DFT results

harmonic transition-state theory on rev-vdW-DF2 run on reaction Ru(dmpd)2* + O* → Ru(dmpd)* + CH3C(CH2)CHC(CH2)(CH3)O* on Ru(10-15), dmpd: 2,4-dimethylpentadienyl (remark: this method missed its lab check on barriers; a much lower path may exist; only an estimate, as no saddle converged) finished: log10 of the forward rate constant in s⁻¹ (200 °C, per site at unit coverages) = -16.6, log10 of the forward rate constant in s⁻¹ (300 °C, per site at unit coverages) = -11.1, log10 of the forward rate constant in s⁻¹ (400 °C, per site at unit coverages) = -7.3, log10 of the backward rate constant in s⁻¹ (300 °C, per site at unit coverages) = -14.4